Simulation summary

* ordered Sr3SbAs0.5P0.5 (P21/c, no. 14): r2SCAN+rVV10 ΔEf -1.28 eV per atom
* ordered Cs2KSb0.5As0.5 (P-6m2, no. 187): r2SCAN+rVV10 elastic stiffness C11 23.0 GPa, elastic stiffness C12 9.7 GPa, elastic stiffness C13 5.9 GPa, elastic stiffness C33 24.9 GPa, elastic stiffness C44 5.3 GPa